First-principles data

[PBEsol] InTa7 in Cmmm, orthorhombic: density of states N(E) averaged over approximately EF ± 0.2 eV = 0.771 states/eV per atom
[GW (G0W0@PBEsol)] RuSi in Fm-3m, cubic: density of states N(E) averaged over approximately EF ± 0.2 eV = 0.367 states/eV per atom